First-principles data

Within PET-MAD-S 1.6+D3(BJ) (machine-learned potential), In₃Ga₂Sb₅ in Cm is found to have a formation energy of -0.20 eV per atom. Within PET-OMat-S (machine-learned potential), LaAlTa₂O₈ in Imm2 is found to have an atomic volume of 13.4 Å3/atom. Cs₃AuIBr in Imm2 was studied in AM05, where its computed band gap equals 3.39 eV. Within MACE-MPA-0 (machine-learned potential), Sc₂YAlN₄ in P4mm is found to have a softest optical mode frequency at q = 0 (negative if unstable) of -272.5 1/cm. Within DD-r2SCANH+SOC, SrAlAuS₃ in Cmcm is found to have a computed band gap of 2.72 eV. Hf₂ZrTiSi₂ in Fmm2 was studied in r2SCAN+SOC, where its formation energy equals -0.75 eV per atom. Within DFT-HSE06, Ac₃LuO₆ in Cm is found to have an electron effective mass m* of 0.35 m_e. Within PET-OMAD-S (machine-learned potential), La₂AsS in P4/mmm is found to have an atomic volume of 26.9 Å3/atom. NiAs-type titanium(II) sulfide (-2.4% equibiaxial strain in (101̄0), other strain components zero) was studied in r2SCAN+rVV10, where its ⟨vF⟩ equals 2.922 10⁵ m/s, its strain-induced change in total energy equals 21.02 meV per atom and its average in-plane normal stress (+ tensile, − compressive) equals -9.926 GPa. Within SCAN, TiAg₅ in P4/mmm (at the lattice parameters of ZrAg₅) is found to have a magnetization M of 0.23 μB/atom. Within DFT-r2SCAN, La₂Cu₂GeAl in P6̄m2 (at the lattice parameters of La₂Cu₂GeSn) is found to have a ρλ along the c-axis of 25.70 10⁻¹⁶ Ω m². FeCd₂ in Cmcm was studied in DFT-HSE06, where its computed band gap equals 0.00 eV. Within DFT-PBEsol, In₄AlGaN₆ in Pm (uniaxial strain ∥ [100]: -1%) is found to have an atomic volume of 13.8 Å3/atom. In₅GaAs₂Bi₄ in C2 was studied in DFT-PBEsol (remark: without LO-TO splitting), where its top zone-centre optical mode equals 205 1/cm. Within SCAN, Ba₃As₃P₃N₈O₆ in P1 (remark: doubtful: it includes the strain energy of another functional's geometry) is found to have a formation energy of -1.44 eV per atom. Within DFT-r2SCAN, Rb₂TeS₂ in Cmc2₁ is found to have an electron effective mass m* of 0.56 m_e. Ag3NbSe3Te in R3m was studied in DFT-HSE06, where its computed band gap equals 2.00 eV. Within PET-MAD-S 1.6 (machine-learned potential), IrSiSe in P21/c is found to have an isotropic shear modulus μ (Hill approximation) of 93.54 GPa, a polycrystalline Young's modulus (Hill) of 230.0 GPa, a polycrystalline Poisson's ratio ν (Hill average) of 0.229, a vL (polycrystal) of 5.283 km s⁻¹, a shear sound speed (polycrystalline) of 3.131 km s⁻¹ and a ΘD (elastic) of 398.7 K. Within HISS+SOC, Hf₄ON in Cmmm (at the lattice parameters of Hf₄CN) is found to have a density of states within about 0.2 eV of the Fermi energy of 0.310 states/eV per atom. Within mBEEF, Ru5Ni in P-6m2 is found to have an atomic volume of 12.8 Å3/atom. Within DFT-r2SCAN, Mg₃NiO₄ in Pm3̄m (uniaxial strain ∥ [110]: -1.5%) is found to have a highest Gamma-point phonon wavenumber of the calculated cell of 579.6 1/cm, a maximum local spin moment of 1.569 μ_B, a strain-induced change in total energy of 2.117 meV per atom and a σ (uniaxial, tension positive) of -4.970 GPa. CaVO₂H in P4/mmm was studied in DFT-HSE06 (remark: not the ground state; doubtful), where its atomic volume equals 10.1 Å3/atom. Within DFT-PBEsol, CdHgC₄N₄S₄ in I4̄ is found to have a highest Gamma-point phonon wavenumber of the calculated cell of 2163 1/cm. Within r2SCAN+SOC, Ge₄SSe₂Te in C2/m (remark: doubtful: it includes the strain energy of another functional's geometry) is found to have a formation energy of -0.07 eV per atom. Within DFT-HSE06, YHf₂Rh₃ in P4/mmm is found to have a density of states within about 0.2 eV of the Fermi energy of 0.531 states/eV per atom. Ca₄BiTe₂Br in I4/mmm (at p = 1 GPa) was studied in r2SCAN+D3(BJ)-ATM+SOC, where its computed band gap equals 0.97 eV. Within LAK, Hf₂NbV₅S₁₂ in P1 (remark: doubtful: it includes the strain energy of another functional's geometry) is found to have a formation energy referenced to the R3̄ phases of HfNb₃S₆ and HfV₃S₆ of 2.502 meV per atom. MgAg₂ZrSe₄ in I4̄2m was studied in LAK, where its electron effective mass m* equals 1.13 m_e. Within OFR2, Ca₂O₂BrCl₂ in C2/m is found to have a density of states within about 0.4 eV of the Fermi energy of 0.337 states/eV per atom. Sn₇C in Pm ([001]–[010] shear strain: +1.8%) was studied in DFT-r2SCAN, where its softest optical mode frequency at q = 0 (negative if unstable) equals 27.14 1/cm. Within SevenNet-l3i5 (machine-learned potential), Cd₄HgZnTe₆ in P3m1 (remark: without LO-TO splitting) is found to have a top zone-centre optical mode of 158 1/cm. Within PET-OMAD-S+D3(BJ) (machine-learned potential), Al₅PSb₄ in R3m (at p = 1.5 GPa) is found to have a mean κ_lat (T = 300 K) of 17.40 W m⁻¹ K⁻¹, a κL perpendicular to c at 300 K of 19.48 W m⁻¹ K⁻¹ and a mean κ_lat of the monoisotopic crystal at T = 300 K of 17.61 W m⁻¹ K⁻¹.